Computed values

Ag1 Cu1 S4 Si1 Zn1 in I4̄
functional: DFT-PBEsol
bulk modulus: 83 GPa

Ba1 Ni2 Si2 Y1 in P4mm
functional: DFT-PBEsol
bulk modulus: 45 GPa

Ga2 Mg1 Te4 in I4̄
functional: SevenNet-0 (machine-learned potential)
bulk modulus: 22 GPa

Ir1 Li1 Ni1 Zr1 in F4̄3m
functional: DFT-PBEsol
bulk modulus: 150 GPa

Ga1 Ir1 Ru1 V1 in F4̄3m
functional: DFT-PBEsol
bulk modulus: 262 GPa

Tl2PdO2 in Cmc21
functional: DFT-PBEsol
bulk modulus: 29 GPa

ordered HfTe₀.₅Se₀.₅ in Pc
functional: DFT-PBEsol
bulk modulus: 124 GPa

In4 P3 Te1 in Pm3̄m
functional: DFT-PBEsol
bulk modulus: 74 GPa

Hf4CuN2S in P-6m2
functional: PET-OMat-S (machine-learned potential)
bulk modulus: 157 GPa

Ba (elemental barium) in Im3̄m
functional: DFT-PBEsol
bulk modulus: 9 GPa
measured: bulk modulus 9.575 GPa (bcc, adiabatic)

La3ZnCdSn2 in Imm2
functional: MACE-MPA-0 (machine-learned potential)
bulk modulus: 48 GPa

ordered Zr₀.₂₅Ti₀.₇₅Si in Pm
functional: DFT-PBEsol
bulk modulus: 154 GPa